Computed values

compound & symmetry & method & result \\
\hline
PuU4O10 & R-3m, #166 & r2SCAN+U & number of 6d electrons per uranium atom in filled states 1.4; normalized first moment of the occupied U 6d projected density of states about EF -5.41 eV; number of 5f electrons per uranium atom in filled states 2.7; normalized first moment of the occupied U 5f projected density of states about EF -1.56 eV; number of 6d electrons per plutonium atom in filled states 1.2; normalized first moment of the occupied Pu 6d projected density of states about EF -5.11 eV \\
RhGe13Si17P & P1, #1 & DFT (r2SCAN) & number of 4d electrons per rhodium atom in filled states 8.4; normalized first moment of the occupied Rh 4d projected density of states about EF -3.18 eV; number of 4s electrons per germanium atom in filled states 1.3; normalized first moment of the occupied Ge 4s projected density of states about EF -9.66 eV; number of 4p electrons per germanium atom in filled states 2.7; normalized first moment of the occupied Ge 4p projected density of states about EF -4.09 eV \\
IOCl & P21/c, #14 & r2SCAN+rVV10 & number of 5p electrons per iodine atom in filled states 3.4; band center ε_5p − E_VBM of occupied I states -3.41 eV; number of 3p electrons per chlorine atom in filled states 5.4; band center ε_3p − E_VBM of occupied Cl states -2.18 eV; number of 2p electrons per oxygen atom in filled states 4.6; band center ε_2p − E_VBM of occupied O states -3.56 eV \\
Bi2CaO4 & C2/m, #12 & r2SCAN+rVV10 & number of 6s electrons per bismuth atom in filled states 1.7; band center ε_6s − E_VBM of occupied Bi states -8.27 eV; number of 6p electrons per bismuth atom in filled states 1.5; band center ε_6p − E_VBM of occupied Bi states -3.23 eV; number of 2p electrons per oxygen atom in filled states 5.1; band center ε_2p − E_VBM of occupied O states -2.09 eV \\
GaInAu & F-43m, #216 & DFT (r2SCAN) & number of 4s electrons per gallium atom in filled states 1.3; normalized first moment of the occupied Ga 4s projected density of states about EF -5.95 eV; number of 4p electrons per gallium atom in filled states 2.1; normalized first moment of the occupied Ga 4p projected density of states about EF -3.57 eV \\
InRhAu2 & I-4m2, #119 & DFT (r2SCAN) & number of 5p electrons per indium atom in filled states 2.2; normalized first moment of the occupied In 5p projected density of states about EF -4.22 eV \\
Ni2Sr3P3 & Cmcm, #63 & DFT (r2SCAN) & number of 3d electrons per nickel atom in filled states 9.0; normalized first moment of the occupied Ni 3d projected density of states about EF -1.50 eV; number of 3p electrons per phosphorus atom in filled states 4.3; normalized first moment of the occupied P 3p projected density of states about EF -3.08 eV \\
Fe8Mo3Ta & P3m1, #156 & DFT (r2SCAN) & number of 5d electrons per tantalum atom in filled states 4.0; normalized first moment of the occupied Ta 5d projected density of states about EF -2.47 eV; number of 4d electrons per molybdenum atom in filled states 5.4; normalized first moment of the occupied Mo 4d projected density of states about EF -2.30 eV; number of 3d electrons per iron atom in filled states 6.7; normalized first moment of the occupied Fe 3d projected density of states about EF -2.73 eV \\
C15H17N3O2S & P-1, #2 & r2SCAN+rVV10 & number of 2p electrons per carbon atom in filled states 2.8; band center ε_2p − E_VBM of occupied C states -5.27 eV; number of 1s electrons per hydrogen atom in filled states 0.6; band center ε_1s − E_VBM of occupied H states -5.80 eV; number of 2p electrons per oxygen atom in filled states 4.4; band center ε_2p − E_VBM of occupied O states -4.05 eV \\
Eu2CdTl & Fm-3m & DFT (r2SCAN) & number of 6s electrons per thallium atom in filled states 1.3; normalized first moment of the occupied Tl 6s projected density of states about EF -6.72 eV; number of 6p electrons per thallium atom in filled states 2.3; normalized first moment of the occupied Tl 6p projected density of states about EF -1.34 eV \\
Pd2PtTe2 & Ibam & DFT (r2SCAN) & number of 5p electrons per tellurium atom in filled states 4.0; normalized first moment of the occupied Te 5p projected density of states about EF -4.59 eV \\
Zr3Ni2Zn3 & P-62m & DFT (r2SCAN) & number of 4d electrons per zirconium atom in filled states 3.4; normalized first moment of the occupied Zr 4d projected density of states about EF -2.22 eV; number of 3d electrons per nickel atom in filled states 8.8; normalized first moment of the occupied Ni 3d projected density of states about EF -2.55 eV; number of 3d electrons per zinc atom in filled states 9.9; normalized first moment of the occupied Zn 3d projected density of states about EF -7.25 eV \\
La3SbAsN & P21/m, #11 & r2SCAN+rVV10 & number of 2p electrons per nitrogen atom in filled states 3.8; band center ε_2p − E_VBM of occupied N states -2.11 eV \\
WO3 & P21/c, #14 & DFT (r2SCAN) & number of 5d electrons per tungsten atom in filled states 3.0; band center ε_5d − E_VBM of occupied W states -4.31 eV; number of 2p electrons per oxygen atom in filled states 4.8; band center ε_2p − E_VBM of occupied O states -2.65 eV \\
BiBa4AsO & Cmcm, #63 & r2SCAN+rVV10 & number of 4s electrons per arsenic atom in filled states 1.8; band center ε_4s − E_VBM of occupied As states -8.95 eV; number of 4p electrons per arsenic atom in filled states 4.8; band center ε_4p − E_VBM of occupied As states -0.96 eV; number of 2p electrons per oxygen atom in filled states 5.3; band center ε_2p − E_VBM of occupied O states -2.85 eV \\
libethenite-type Zn2PO5H & - & DFT (r2SCAN) & number of 3d electrons per zinc atom in filled states 10; band center ε_3d − E_VBM of occupied Zn states -4.24 eV; number of 1s electrons per hydrogen atom in filled states 0.3; band center ε_1s − E_VBM of occupied H states -6.22 eV; number of 3p electrons per phosphorus atom in filled states 1.0; band center ε_3p − E_VBM of occupied P states -5.62 eV \\